Computed values

K substituting for Ba in Ba2NbIrO6 (Fm-3m) (1 in 8) was studied in PBEsol (remark: doubtful), where its net spin moment of the cell equals 0.307 μB and its largest spin moment on one atom equals 0.048 μB.

Hf6VCN6 (I4/mmm) was studied in SCAN, where its density of states within about 0.4 eV of the Fermi level equals 0.364 states/eV per atom.

Within PBEsol, a (100) film of NiAl2 (about 8 Å thick ({100} on the underlying tetragonal axes), with Si for the outermost Al) is found to have a work function of 4.59 eV.

Within PBEsol, Cu₃S₂Sc₃Se₄ (Cm, #8) (remark: doubtful) is found to have a static dielectric constant of 22.4.

The (010) face of MgSe₄TeZn₄ (Cm, #8) (6.1 Å thin film) was studied in HSE06, where its surface energy equals 0.38 J/m2.

The point defect Zn_{Pd} (site 2 of 2) in Ca₂Pd intermetallic (P31m, #157) (1/9 substitution) was studied in r2SCAN+rVV10, where its density of states within about 0.4 eV of the Fermi level equals 0.500 states/eV per atom.

Within WC, the point defect Sr_{K} (site 1 of 2) in AsCl₆K₂Tl (R3, #146) (1/6 substitution) is found to have a net spin moment of the cell of 1 μB and a largest spin moment on one atom of 0.355 μB.

Within PBEsol, the point defect Pd_{Te}⁰ in CrPd₅Te (chromium palladium telluride) (P4/mmm, #123) (periodic cell with 28 atoms) (remark: not the ground state) is found to have a density of states within about 0.4 eV of the Fermi level of 0.876 states/eV per atom, a spin polarisation near the Fermi level of 56.96 %, a net spin moment of the cell of 11.33 μB and a largest spin moment on one atom of 2.921 μB.